Simulation summary

monoclinic HfO2 (P21/c), Ni on Hf's site, charge +2, spin 1, about C1 symmetry, nucleus: O with 3 Hf at 2.06 to 2.12 Å, 4.67 Å from the atom with the most spin
functional: DD-PBE0 on HSE06 geometries
remark: a lower, rearranged state exists
Fermi contact hyperfine coupling a_iso of ¹⁷O: -6.39 MHz
¹⁷O axial hyperfine parameter b with A∥ = a + 2b: -8.12 MHz
¹⁷O quadrupolar coupling constant C_Q: -0.82 MHz
Voronoi atomic spin population ρ: 0.094 electrons

polar orthorhombic (Pca21) Hf0.5Zr0.5O2 with Ti on 6.25% of the cation sites, (001) film at -3% biaxial strain, one quasi-random Hf15Zr15Ti2O64 cell, uniform polarization reversal with oxygen crossing the cation planes, through Pbcm
functional: r²SCAN+rVV10
remark: not checked against measurements
polarisation switching barrier: 95.9 meV per formula unit
E_reversed − E_initial (dopants fixed in place): 0.6 meV per formula unit
half the switched polarization along c: 64.2 μC/cm2

SiH3 on the bare cobalt (0001) surface, intact molecule, surface coverage 1.19 nm^-2
functional: rev-vdW-DF2
remark: the same calculation in r2SCAN+rVV10 missed its lab check
adsorption energy (negative if bound): -3.31 eV

the aqueous cleavage of the Si-Ge bond of SiHF2-GeH3 (a cluster model of SiGe) by HF, 3 further explicit waters, etchant at 1 mol/L, associative path
functional: LC-ωPBE-D3(BJ)/SMD//B3LYP-D4
remark: this method missed its lab check; ωB97M-V's barriers for Ge and SiGe are far above those from measured etch rates
Gibbs free energy barrier at 25 °C (largest rise from the reactants or any preceding minimum): 83.2 kJ/mol
log10 of the pseudo-first-order Eyring rate constant per bond in s⁻¹ at 25 °C and 1 mol/L etchant: -1.8

amorphous In-Ga mixed oxide with a molar In-to-Ga ratio of 3:1, O atom (bonded to 3 In; 3.09 Å from the defect) at an O vacancy holding two H (charge 0; as two H on metals; the missing O was bonded to 1 In and 2 Ga; nearest metals Ga at 1.8 Å, In at 2.2 Å, Ga at 2.5 Å, Ga at 2.9 Å and Ga at 3.5 Å)
functional: DFT (r2SCAN)
remark: not checked against measurements; a learned potential made the glass; with the core hole its sign may differ
O 1s BE shift (initial state only) vs. mean O BE of the defect-free film: -0.21 eV
O 1s BE shift (initial state only, same atom, defective minus pristine): 0.20 eV

NH3 adsorbed on AlN(0001), with NH2 on three in four of the top Al atoms and NH3 on the rest, coverage 1.00 per nm², intact
functional: r²SCAN+rVV10
remark: the slab has an unscreened polarization field
closest H···N hydrogen-bonding contact, surface N-H as donor: 2.38 Å
maximum change in N–H bond length upon adsorption: 0.000 Å

amorphous TiO2 with 4.1 OH/nm², tricarbonyl(trimethylenemethane)ruthenium adsorbed on a full inhibitor layer of acetylacetone (enol) (bound by Hacac + OH* → C5H7O2* + H2O; 2.0 per nm²), less one molecule per cell,, in-plane cell area 1.46 nm²
functional: r²SCAN+rVV10
remark: not checked against measurements; one patch of a glass that a learned potential made
E_ads of the molecule (negative = bound): -0.79 eV

O vacancy with added H near the amorphous SiO2/amorphous InGaZnO4 interface, 0.3 Å into the a-SiO2 from interface 1
functional: TASK
remark: one site in one model; the passivant doesn't stay bonded at the defect; its depth differs with its charge; the same calculation in HSE06 missed its lab check
+3/+1 CTL referenced to the VBM of amorphous InGaZnO4: 1.15 eV

gaseous SnCl4(OMe2)
functional: PBE0-D3(BJ)
shortest Sn-Cl bond length (center to ligand): 2.308 Å
maximum Sn-Cl distance between the central atom and its ligands: 2.327 Å
Sn-O bond distance, center to ligand: 2.486 Å
partial charge on the central Sn from IAO population analysis: 1.30 e
q_Bader(Sn), central atom: 2.13 e

zinc blende ZnO with Mg on 8.33% of the cation sites, stress-free, one quasi-random Zn44Mg4O48 cell
functional: r²SCAN+rVV10
remark: not checked against measurements
E − E_wz: 19.7 meV per formula unit

NH2- and NH-covered beta-phase Si3N4(0001) (6.0 and 6.0 per nm², respectively), surface N atom (bonded to H and Si, and to Si of the adsorbate; donating an H bond to N; level with the adsorbate-free surface's top heavy atom) beside the adsorbed product of the step N-SiH3* + H → N-SiH2* + H2 (earlier: SiH3(NiPr2) binds at N-H and loses NiPr2 as HNiPr2), adsorbed at an areal density of 0.67/nm²
functional: r²SCAN ΔSCF on r²SCAN+rVV10 geometries
remark: its lab check passed, but had no case like this; the product may have lower forms
N 1s XPS peak position on a binding-energy scale zeroed at the adsorbate-free surface's vacuum level and calibrated with one measured line: 401.55 eV
E_B(N 1s) − E_B(substrate N 1s): 1.13 eV
N 1s initial-state shift vs. the substrate line: 0.81 eV
final-state term of ΔE_B(N 1s) relative to the substrate peak: 0.32 eV

O interstitial in amorphous In-Ga-Zn-O (In:Ga:Zn = 10:1:1), site relaxing to a peroxide at q = 0, d(O–In) = 2.12 Å and d(O–Ga) = 2.15 Å on the first O, d(O–In) = 2.17, 2.18 Å on the second
functional: HSE06 (relaxed in HSE06)
remark: a learned potential made the glass; not checked against measurements, and a related check on crystals missed; the RPA puts such levels lower in energy; one site in one model
transition level (2−/0) below E_c: 0.67 eV